First-principles data

HSE06 gives M'-TbTaO4 an optical dielectric constant of 4.11, a refractive index n of 2.03, a refractive index anisotropy (Δn) of 0.091, a below-bandgap Fresnel reflectance of 0.115 and a high-frequency polarizability α$_{∞}$ of 9.01 Å³ per formula unit.